Al at the Σ5 (210)[001] symmetric tilt grain boundary in bcc Mo, 1.13 solute atoms per nm² by DFT (PBEsol) (remark: the same calculation in r2SCAN missed its lab check) => segregation energy from its most stable site in bulk Mo (negative if bound) (most stable site) -0.19 eV